DFT results

With HSE, we obtain for monoclinic Ca2TiSnPN3 (Pm) (+2.4% (001) biaxial strain) a calculated smallest valence-to-conduction band gap at the same k-point of 1.008 eV, a total energy per atom referenced to zero strain of 4.611 meV/atom and an average in-plane normal stress (+ tensile, − compressive) of 1.478 GPa.
With PBEsol0, we obtain for C4H12F4O2S2Pb2 (P-1) (at 4.5 GPa) a calculated smallest valence-to-conduction band gap at the same k-point of 5.838 eV.
Calculations on orthorhombic ordered Ga0.5Al0.5As (Pmc2_1) with GGA-PBEsol yield a calculated smallest valence-to-conduction band gap at the same k-point of 0.974 eV.
With HSE, we obtain for rhombohedral Hg2Cd3SSe4 (R3m) (using the Hg2Zn3SSe4 cell parameters) a calculated smallest valence-to-conduction band gap at the same k-point of 0.847 eV.
With DD-RSH-CAM, we obtain for BaH4O2Br2 (C2/m) a calculated smallest valence-to-conduction band gap at the same k-point of 8.401 eV.
Calculations on BaS (P63/mmc) (+6.75% shear strain between [0001] and [11-20]) with TPSS yield a calculated smallest valence-to-conduction band gap at the same k-point of 2.396 eV. In the lab, unstrained BaS (NaCl structure, Fm-3m) shows a smallest direct gap of 3.94 eV (2 K, at X).
With MS-PBEl, we obtain for cubic La3Cu3Sb4 (I-43d) a calculated smallest valence-to-conduction band gap at the same k-point of 0.290 eV.
With HSE06+D3, we obtain for rhombohedral CaAgTeBr (R-3m) a calculated smallest valence-to-conduction band gap at the same k-point of 2.593 eV and an orientationally averaged effective hole mass (harmonic average) of 0.519 m_e.
With N12-SX, we obtain for tetragonal MgBeZn2S4 (I-42m) a calculated smallest valence-to-conduction band gap at the same k-point of 4.390 eV.
Calculations on monoclinic B2SbAs (Cm) (+1% uniaxial strain parallel to [100]) with r2SCAN-L yield a calculated smallest valence-to-conduction band gap at the same k-point of 0.704 eV.
With HSE, we obtain for monoclinic Cs4BiAsO5 (Cm) a calculated smallest valence-to-conduction band gap at the same k-point of 3.686 eV and a median optical transition energy E_med of 9.342 eV.
Calculations on cubic CsNa2Sb (Fm-3m) with evGW0@r2SCAN yield a calculated smallest valence-to-conduction band gap at the same k-point of 2.041 eV.
With HSE06+D3, we obtain for C6H12N2Te4 (P-1) a calculated smallest valence-to-conduction band gap at the same k-point of 1.607 eV and a median optical transition energy E_med of 5.402 eV.
With B1WC, we obtain for monoclinic FePSe (P2_1/c) (-1.5% uniaxial strain parallel to [001]) a calculated smallest valence-to-conduction band gap at the same k-point of 1.664 eV.
With r²SCAN, we obtain for tetragonal BeGa2SiN4 (I-42m) a calculated smallest valence-to-conduction band gap at the same k-point of 3.954 eV.
Calculations on Mo3S3Se2Te (Cm) with HSE06+D3(BJ) yield a calculated smallest valence-to-conduction band gap at the same k-point of 1.826 eV.